aluminium nitride, carbon interstitial, charge +4, C3v symmetry, local vibrational mode: the highest of 2, 2-fold degenerate by PBEsol at r²SCAN's lattice => harmonic vibrational wavenumber 1236 cm⁻¹
subsurface interstitial F under the Al/Ni-terminated NiAl(110) surface, 1.4 F atoms/nm², most stable site up to 2.15 Å deep by BEEF-vdW on rescaled rev-vdW-DF2 geometries (remark: the same calculation in rev-vdW-DF2 missed its lab check on pure metals) => fluorine incorporation energy for μ_F = E(HF) − ½ E(H2) (gas-phase references, negative if exothermic) 2.31 eV
gaseous CrO2Me2⁺, doublet, rearranged, cation of: dimethyldioxochromium by ωB97X-D3(BJ) => Hirshfeld charge on Cr 0.97 e, minimum Hirshfeld charge on a single O atom -0.21 e, maximum Hirshfeld partial charge among the O atoms -0.17 e, Hirshfeld atomic spin population of chromium 1.16, min. Hirshfeld spin on one O atom -0.13, max. Hirshfeld spin on any one O atom 0.02
thermal ALD cycle Ru(Me-amd)2(CO)2 / purge / (CH3)2NNH2 / purge for Ru on Ru(0001), doses: 10 Pa for 2 s then 100 Pa for 10 s, with 5 s purges, Me-amd: N,N'-dimethylacetamidinate by a mean-field microkinetic model on r²SCAN+rVV10//rev-vdW-DF2 (worse than guessing on published processes) (remark: this model missed its lab check; the model has no sink for the precursor's carbon, so any that stays limits growth; no growth of Ru, with solid C favoured; that may be false, as this functional puts deposition too far uphill; not yet steady) => net Ru deposition per ALD cycle at 200 °C 0.00 atoms/nm²
second intermediate in the aqueous cleavage of the Ga-O bond of Ga(OH)2(H2O)-OGa(OH)2(H2O) (a cluster model of Ga2O3) by H2O2 (keeping its O-O bond), 3 further explicit waters, etchant at 1 mol/L, a path on which the metal first binds the new group; at this point: with the bond whole and a new group other than water on the metal by B3LYP-D4/C-PCM => Ga(central)–O(leaving) bond length 1.909 angstrom
C_O in the TaN(001)/a-Al2O3/TaN(001) stack with 4.8 excess O per nm², interface 1, 2.1 Å from the electrode's outermost plane, site bonded to 2 Al and 1 Ta, 8.0×10¹³ /cm² by r2SCAN (remark: one site in one model; not checked against measurements) => formation energy at the electrode Fermi level, referenced to graphite and molecular O2 6.78 eV
Mg-doped polar orthorhombic ZrO2 (Pca2₁) with Mg on 3.12% of cation sites and charge-compensating vacancies on 1.56% of O sites, (111) film, ε_xx = ε_yy = -2%, single SQS cell (Zr31MgO63), lowest unconstrained switching pathway found, 32 f.u. switched by HSE06 on r²SCAN+rVV10 geometries (remark: not checked against measurements; its saddle is one of uniform reversal) => switching barrier E_b 17.5 meV per formula unit
the gas-phase dissociative ionization e⁻ + BCl3(thf) → BCl2(thf) + Cl⁺ + 2 e⁻, thf: tetrahydrofuran by r²SCAN-D4//ωB97X-D3(BJ) (remark: not checked against measurements) => thermochemical reaction threshold ΔE(0 K) 17.84 eV
Al-Mo compound Al8Mo3 [C2/m], off-center Cl_Mo, Wyckoff position 2a of Mo, monoclinic cell with β = 101° by r2SCAN (remark: not checked against measurements) => formation energy relative to the most stable Cl site in the extreme Al-rich limit, where a native defect has zero formation energy 0.31 eV, formation energy relative to the most stable Cl site in the extreme Mo-rich limit, where a native defect has zero formation energy 1.60 eV, ΔE_f relative to the most stable Cl site (midpoint chemical potentials) 0.31 eV
added Tl atom in organosilicate glass (SiCOH), methyl-to-silicon ratio 2:3, q = +1, mean over supercells by r²SCAN+rVV10 on r²SCAN geometries (remark: not checked against measurements; the glass is a bond-switching model) => migration energy barrier to a distance of 10 Å, referenced to the lowest site 0.86 eV
InP(100)-(2×2), ending in P dimers with one H each, band of the bend of PH bonded to two In and P (the lower in wavenumber of 2 such; 4 modes per cell), 1.4 nm² cell by r²SCAN+rVV10 => lowest harmonic normal-mode frequency within the band 560 cm⁻¹, position of the band's highest-lying mode in the harmonic approximation 568 cm⁻¹
dissociation of adsorbed SiCl3F into SiCl3* and F* on Si-terminated Mo5Si3(110) by harmonic transition-state theory on optB88-vdW//rev-vdW-DF2 (remark: the same calculation in rev-vdW-DF2 missed its lab check on barriers) => log10(k_f/s⁻¹) at 200 °C 2.9, log10(k_f/s⁻¹) at 300 °C 4.5, log10(k_f/s⁻¹) at 400 °C 5.6, log10(k_rev/s⁻¹) at 300 °C, per site at unit coverages -0.5, log10 of the reactive sticking coefficient at 300 °C -7.7
amorphous SiO2 with 4.1 OH per nm², reaction [C4H7O2]* + Hf(NMe2)4 → NMe2* + [C4H7O2]Hf(NMe2)3 (Hf(NMe2)4 = tetrakis(dimethylamido)hafnium) at a full inhibitor layer of butanoic acid (bound by nPrCOOH + OH* → C4H7O2* + H2O; 3.4 per nm²), less one molecule per cell,, 1.45 nm² cell by rev-vdW-DF2//r²SCAN+rVV10 (remark: not checked against measurements; a higher saddle may lie on the way; an unconfirmed saddle; one patch of a glass that a learned potential made; the slab has a lower form) => E_TS − E(separated reactants) 0.39 eV, activation barrier from the adsorbed state 1.21 eV
I41/amd TiO2 (anatase) as a freestanding (100) slab 8 cation layers thick, 2×1 in-plane cell, uptake of 2 H2O per face per 72 Å² by LDA on r²SCAN+rVV10 geometries (remark: not checked against measurements; these methods wrongly put other TiO2 phases below rutile) => ΔE vs. bulk rutile (P42/mnm) + free H2O at 0 K 80.8 meV per cation, relative energy of the corresponding bulk phase (bulk rutile, P42/mnm, taken as zero) -35.8 meV per cation
otherwise hydrogen-terminated Si(110) surface, reaction F* + H* → HF(g) (recombinative desorption) at two bonded surface atoms (Si-F and Ge-H), calculated in a cell of 1.25 square nanometers by HSE06-D3(BJ)//r²SCAN+rVV10 (remark: its k-points omit Γ, so the gap may be too wide) => slab LUMO energy relative to vacuum after the reaction step (any gaseous product removed) -3.92 eV
(0001) face of 4H-SiC, each outermost silicon atom capped by one OH, after exchanging 3.1 OH per square nanometer for chlorine, simulation cell with a 0.98 nm² cross-section parallel to the surface by r²SCAN+rVV10 (remark: on the hexagonally stacked one of this polytype's two terraces; the starting surface has a lower form) => pre-modification mean Bader charge of surface Si that becomes bonded to 1 added Cl 3.02 e, mean atoms-in-molecules (AIM) Bader charge after the modification for surface Si having 1 added Cl in its coordination shell 2.92 e, d_bb(Si–C), mean over intact back bonds, before modification, surface Si bonded to 1 added Cl 1.877 angstrom, post-modification average Si–C back-bond distance (unbroken bonds) at surface Si sites with 1 added Cl 1.872 angstrom
SiCl2CH3* dissociation to SiClCH3* + Cl* at the (111) surface of iridium by optB88-vdW//rev-vdW-DF2 (remark: not checked against measurements) => reaction energy with each species adsorbed separately -0.29 eV
ScBr3 adsorbed on Al/Sc-terminated Al3Sc(111) by rev-vdW-DF2 (remark: this method missed its lab check on binding energies) => Gibbs adsorption energy within the harmonic approximation at 200 °C and 10 Pa -1.82 eV, Gibbs adsorption energy within the harmonic approximation at 300 °C and 10 Pa -1.55 eV, Gibbs adsorption energy within the harmonic approximation at 400 °C and 10 Pa -1.28 eV
Al2Lu [Fd-3m], jump of one host Al atom into a neighboring Al vacancy, 2.72 Å jump with fractional vector 0.25, 0, 0.25 by PBEsol + a wind-force scattering model (remark: the same calculation in r2SCAN missed its lab check; its sign is often wrong in transition metals) => K (= Z*_w·ρ, j ∥ jump direction, negative along the electron flow) -179 μΩ cm
SiMe3Cl adsorbed on fluorinated monoclinic HfO2(001), with 7.6 bridging F per nm², not dissociated, surface concentration 0.95E14 cm-2 by r²SCAN+rVV10 (remark: one of several forms of this termination; the surface is metastable, as it has a lower form; at best metastable, as a reacted form is lower in r2SCAN+rVV10) => adsorbate charge state from Bader charge analysis (net charge, electron gain negative) 0.08 e, vacuum-level change caused by the adsorbate -1.07 eV
L12 Al3Lu(111) with 8.3 O atoms per nm², deposited at random and annealed, 2-sample average, 120 Å² lateral cell by LAK + Boltzmann transport (remark: the same calculation in r2SCAN missed its lab check on pure metals) => surface diffuseness 1 − p (0 = fully specular) 0.841, excess resistivity × film thickness per surface, thick-film limit 18.58 μΩ cm nm
titanium–nickel neutral-atom pair in isolation, lowest state found, positive when the dipole vector (− to +) points toward Ni by scalar-relativistic r²SCAN => dipole moment at a separation of 0.2 Å 1.54 D, dipole moment at a separation of 0.25 Å 0.84 D, dipole moment at a separation of 0.3 Å 0.22 D, dipole moment at a separation of 0.35 Å 0.63 D, dipole moment at a separation of 0.4 Å -1.21 D, dipole moment at a separation of 0.45 Å -2.86 D
bare Mo(110), reaction [C4H4N]* + MoCl5 → Cl* + [C4H4N]MoCl4* at a full inhibitor layer of pyrrole (bound by pyrrole → C4H4N* + ½ H2; 4.6 per nm²), 1.54 nm² cell by rev-vdW-DF2//r²SCAN+rVV10 (remark: not checked against measurements; an unconfirmed saddle; the adsorbed precursor is ionized, so this holds only at about one per cell) => activation barrier from the adsorbed state 1.47 eV
the aqueous cleavage of the B-F bond of [B(OH)2F-F]⁻ by acid hydrolysis with H3O⁺, 3 further explicit waters, etchant at 1 mol/L, dissociative path by r²SCAN-D4/SMD//B3LYP-D4 (remark: this method missed its lab check; the change with temperature is unreliable) => log10 k (Eyring, per bond, k in s⁻¹, 80 °C, 1 M etchant) 5.5, log10 k (Eyring, per bond, k in s⁻¹, 160 °C, 1 M etchant) 5.1